Calculations on a short-circuited Ru(0001)/Hf0.5Zr0.5O2(111)/Ru(0001) capacitor with a polar Pca2_1 film (6 cation planes thick, ordered alloy, hcp Ru strained to fit the film, abrupt single-domain model, polarization counted from cubic fluorite, polarized from bottom to top, with one O vacancy just under cation plane 3 from the bottom (by its place in the cubic fluorite), on a site that is fourfold in the bulk, one per 45 Å², neutral cell) with LDA on r2SCAN+rVV10 geometries (remark: not checked against measurements) yield a vacancy formation energy E_f (O2 reference at 0 K, no correction) of 6.57 eV.